Calculated properties

[r²SCAN+rVV10//rev-vdW-DF2] CH3OH on Ru(10-15) with 8.9 preadsorbed O atoms per nm², A = 1.35 nm² (remark: the same calculation in rev-vdW-DF2 missed its lab check on clean surfaces; the search may have missed a lower arrangement of the layer): adsorption energy (negative if bound) = -1.30 eV, change in adsorption energy from the clean surface (positive if weaker) = -0.11 eV
[RPBE-D3//r²SCAN+rVV10] iPrOH adsorbed on bare β-Si3N4(0001), adsorbed without dissociation, 0.67/nm² (remark: not checked against measurements; the surface is metastable, as it has a lower form; at best metastable, as a reacted form is lower in r2SCAN+rVV10): adsorption energy (negative if bound) = -0.64 eV
[rev-vdW-DF2] CF2 on the bare gold (111) surface, adsorbed without dissociation, 0.86/nm² (remark: the same calculation in r2SCAN+rVV10 missed its lab check; the real surface's reconstruction is left out): adsorption energy (negative if bound) = -1.22 eV
[HSE06-D3//r²SCAN+rVV10] SiH(NMe2)3 adsorbed on hydroxylated wurtzite ZnO(0001), with 5.6 bridging OH per nm², adsorbed without dissociation, 0.92/nm² (remark: not checked against measurements; the slab has an unscreened polarization field; a bond of the surface opens): adsorption energy (negative if bound) = -1.75 eV
[rev-vdW-DF2] SiH4 adsorbed on Si-terminated IrSi(011) (axes b < a < c) precovered with 2.5 CH2CHCH2 per nm², A = 1.57 nm² (remark: this method missed its lab check on clean surfaces): adsorption energy (negative if bound) = -0.24 eV
[ωB97M-V//r²SCAN+rVV10] WF6 on clean amorphous Al2O3, adsorbed without dissociation, 0.90/nm² (remark: not checked against measurements; partly dissociated, with a bond stretched by over 18%; one small patch, and a learned potential made the glass; at best metastable, as a reacted form is lower in r2SCAN+rVV10): adsorption energy (negative if bound) = -2.41 eV
[rev-vdW-DF2] N(CH3)2-precovered Mo(110) (4.5 N(CH3)2 per nm²) with adsorbed NO, A = 1.12 nm² (remark: this method missed its lab check on clean surfaces; the layer rearranges into a higher form than its reference, and a lower one may exist): adsorption energy (negative if bound) = -3.48 eV, change in adsorption energy from the clean surface (positive if weaker) = 0.34 eV
[rev-vdW-DF2] AlCl3 adsorbate on the CoAl(110) slab with mixed Al–Co termination and a pre-existing adlayer of 3.3 PF3 units per nm², A = 0.91 nm² (remark: this method missed its lab check on clean surfaces): adsorption energy (negative if bound) = -1.91 eV
[ωB97M-V//r²SCAN+rVV10] Sn(NMe2)4 adsorbed on bare hexagonal La2O3(0001), adsorbed without dissociation, 0.83/nm² (remark: not checked against measurements): adsorption energy (negative if bound) = -2.42 eV
[rev-vdW-DF2] Si2Cl6 on Si-terminated NiSi2(111) with 7.8 Cl atoms per nm² preadsorbed, A = 1.15 nm² (remark: this method missed its lab check on clean surfaces): adsorption energy (negative if bound) = -0.35 eV, change in adsorption energy from the clean surface (positive if weaker) = 0.15 eV
[r²SCAN+rVV10//rev-vdW-DF2] Mo(N(CH3)2)4 adsorbed on Si-terminated tetragonal MoSi2(112) precovered with 4.8 CH3 per nm², 1.65 nm² cell (remark: the same calculation in rev-vdW-DF2 missed its lab check on clean surfaces): adsorption energy (negative if bound) = -0.87 eV
[RPBE//rev-vdW-DF2] RhH(PF3)4 adsorbed on Rh(111) precovered with 7.6 H per nm², 1.57 nm² cell (remark: the same calculation in rev-vdW-DF2 missed its lab check on clean surfaces): adsorption energy (negative if bound) = 1.19 eV
[RPBE//rev-vdW-DF2] I adsorbed as a single atom on NiSi(111) with Ni/Si termination and 7.8 Ni per nm² preadsorbed, A = 1.16 nm² (remark: the same calculation in rev-vdW-DF2 missed its lab check on clean surfaces): adsorption energy (negative if bound) = -2.79 eV, change in adsorption energy from the clean surface (positive if weaker) = -0.46 eV
[r²SCAN+rVV10//rev-vdW-DF2] CH3CHCH2 adsorbed on Si/Ti-terminated Ti5Si3(0001) (remark: the same calculation in rev-vdW-DF2 missed its lab check; run without spin, with rev-vdW-DF2's change with spin added; the program warned about an electronic state): adsorption energy (negative if bound) = -2.01 eV, formation energy (against CH4(g) and H2(g)) = 1.16 eV
[HSE06-D3//r²SCAN+rVV10] trifluoroacetylacetone (enol) adsorbed on bare monoclinic HfO2(-111), adsorbed without dissociation, 0.76/nm² (remark: not checked against measurements; at best metastable, as a reacted form is lower in r2SCAN+rVV10): adsorption energy (negative if bound) = -2.30 eV
[rev-vdW-DF2] Si2Cl6 on the CH2CHCH2-modified CoSi2(111) slab (silicon termination, initial CH2CHCH2 surface density 5.4 per nm²), A = 1.12 nm² (remark: this method missed its lab check on clean surfaces; the surface itself rearranges): adsorption energy (negative if bound) = -0.59 eV, change in adsorption energy from the clean surface (positive if weaker) = -0.10 eV